Calculations on Ba₂Cu₂ZrSe₅ in C2/m with HSE06 yield a calculated least direct gap of 0.86 eV, a calculated band gap with spin-orbit coupling of 0.54 eV and a calculated least direct gap with spin-orbit coupling of 0.77 eV.
With r²SCAN+SOC, we obtain for CsLi₂As in Pmmn a valence spin splitting of 0.00 meV, a valence spin splitting coefficient α of 0.00 eV Å, a conduction spin splitting of 0.00 meV and a conduction spin splitting coefficient α of 0.00 eV Å.